Simulation summary

α-cristobalite SiO<sub>2</sub>(101) slab bearing 4.9 single silanols (≡Si-OH) per square nanometer of surface, band of the antisymmetric deformation of CH3 bonded to C (6 modes per cell) at the reacting site after the step O-HfCl3* + tBuOH → O-HfCl2(OtBu)* + HCl (earlier: HfCl4 binds at O-H and loses Cl as HCl), 1.6 nm² supercell
functional: rev-vdW-DF2
remark: such values missed their lab check in r2SCAN+rVV10; the product may have lower forms
harmonic wavenumber (intensity-weighted mean): 1451 cm-1

H/Si(100)-(2×1) at 1 ML coverage (one H on each dimerized Si), band of the antisymmetric deformation of CH3 bonded to O (6 modes per cell) at the reacting site after the step Si-H* + Hf(OMe)4 → Si-Hf(OMe)3* + MeOH, 1.2 nm² supercell
functional: rev-vdW-DF2
remark: the product may have lower forms
harmonic wavenumber (intensity-weighted mean): 1435 cm-1

(0001) surface of β-Si<sub>3</sub>N<sub>4</sub> bearing 6.0 NH<sub>2</sub> and 6.0 NH per square nanometer, band of the antisymmetric Si-N stretch of N bonded to Hf and two Si (one mode per cell) at the reacting site after the step N-HfCl(NH2)2* + NH3 → N-Hf(NH2)3* + HCl (earlier: HfCl4 binds at N-H and loses Cl as HCl, then NH3 replaces the grafted group's Cl with NH2, releasing HCl (twice)), 1.5 nm² supercell
functional: rev-vdW-DF2
remark: such values missed their lab check in r2SCAN+rVV10; the product may have lower forms
harmonic wavenumber: 1022 cm-1